Computed values

crystal	symmetry	method	result
Ag4Hg2SiGeS8	Pm, no. 6	HSE06 hybrid DFT	median energy of optical excitations 6.631 eV; mixing energy relative to Ag2HgSiS4 and Ag2HgGeS4 in the Pmn21 structure 0.544 meV/atom
Lu2SnGeO7	Imma	HSE06 hybrid DFT	median energy of optical excitations 11.20 eV
SnSiS2Te2	P2_1, no. 4	MS0	median energy of optical excitations 4.951 eV
K2TlAgH4	Imm2	HSE06+BSE	median energy of optical excitations 3.093 eV